Simulation summary

| formula | symmetry | theory | density of states within about 0.2 eV of the Fermi level [states/eV per atom] | Drude plasma energy (mean over directions) [eV] | resistivity times mean free path, ρλ (mean over directions) [10⁻¹⁶ Ω m²] |
|---|---|---|---|---|---|
| cubic Laves phase LaAl2 | Fd-3m | GGA-PBEsol | 0.642 | 3.732 | 15.62 |